Simulation summary

Al6 Ga5 Nb3 O24 Zn1(40-3) surface [Cm, #8] by r2SCAN (remark: may be polar) => surface formation energy 1.23 J/m2
Ni1 Pd1 Rh2 Y4(11-20) surface [R-3m, #166], non-spin-polarized by PBEsol => surface formation energy 1.25 J/m2
Zr6ReOs2 [I4/mcm], (102) surface by r2SCAN => surface formation energy 2.06 J/m2
Ge3 P5(40-3) surface [C2/m, #12] by r2SCAN (remark: may be polar) => surface formation energy 0.33 J/m2
ordered Ge<sub>0.5</sub>Si<sub>0.5</sub>Te(0001) surface [R3m, #160] by r2SCAN (remark: may be polar) => surface formation energy 0.17 J/m2
Heusler Co<sub>2</sub>MnSn(210) surface by r2SCAN => surface formation energy 1.87 J/m2
Fe3 Rh1(110) surface [Fm-3m, #225] by r2SCAN => surface formation energy 2.41 J/m2
SiI2 [R-3m], (0001) surface by r²SCAN+D4 => surface formation energy 0.09 J/m2
As4 Be1 In6 Se4(110) surface [P-42m, #111] by r²SCAN+rVV10 (remark: may be polar) => surface formation energy 0.70 J/m2
H1 Mo1 V2(001) surface [I-4m2, #119] by r2SCAN => surface formation energy 2.66 J/m2
S1 Te5(11-1) surface [C2, #5] by r2SCAN => surface formation energy 0.14 J/m2
Zn2S [Pa-3], (100) surface by r2SCAN (remark: perhaps lowered by a distortion) => surface formation energy 0.17 J/m2
TaSi2 [I4/mmm], (105) surface by PBEsol => surface formation energy 2.28 J/m2
B6 Sc2 W1(01-12) surface [R-3m, #166] by r2SCAN => surface formation energy 2.89 J/m2
Ag2 Be1 Si1 Te4(121) surface [I-4, #82] by r2SCAN => surface formation energy 0.37 J/m2
O1 Te2 Ti2(001) surface [I4/mmm, #139] by r²SCAN+D4 => surface formation energy 0.13 J/m2
As8 Fe3 Pd1(001) surface [P2/m, #10] by r2SCAN => surface formation energy 1.10 J/m2
Ba2 Ni1 O6 Te1(311) surface [Fm-3m, #225] by r²SCAN+U => surface formation energy 1.16 J/m2
Bi1 Rh3 S6(0001) surface [P-31c, #163] by r²SCAN+rVV10 => surface formation energy 0.53 J/m2
α-NaVO3 [C2/c], (010) surface by r²SCAN+rVV10 => surface formation energy 0.50 J/m2
CaCu2Ga [P63/mmc], (10-13) surface by r2SCAN => surface formation energy 1.06 J/m2
LaTh2CuAs4 [I-42d], (112) surface by r2SCAN (remark: may be polar) => surface formation energy 1.13 J/m2
Bi2Ti2O7 [P41212], (112) surface by r2SCAN => surface formation energy 0.75 J/m2
Cd1 Cr1 Te2(101) surface [I-42d, #122] by r2SCAN => surface formation energy 0.41 J/m2
Co1 H6 Ni3(001) surface [P1, #1] by r2SCAN => surface formation energy 0.69 J/m2
Mg1 S4 Sc2(310) surface [Fd-3m, #227] by r²SCAN+rVV10 => surface formation energy 0.92 J/m2
Cs2(NO3)Br [Pnma], (210) surface by r²SCAN+rVV10 (remark: perhaps lowered by a distortion) => surface formation energy 0.27 J/m2
Mg1 N2 Ta1(100) surface [I4<sub>1</sub>/amd, #141] by r2SCAN => surface formation energy 1.47 J/m2
N2 Rb1 Ta1(301) surface [I-42d, #122] by r2SCAN (remark: may be polar) => surface formation energy 1.66 J/m2
Bi1 Te3 Y2(001) surface [P-4m2, #115] by r²SCAN+rVV10 => surface formation energy 0.58 J/m2
α-Al<sub>2</sub>O<sub>3</sub>(01-15) surface by r2SCAN => surface formation energy 2.26 J/m2; vs measured: Al2O3 (R-3c): mean surface energy 1 J/m² (from equilibrium with liquid nickel, sessile drop)
B3 Ni12 P1(120) surface [Pm, #6], non-spin-polarized by PBEsol => surface formation energy 2.64 J/m2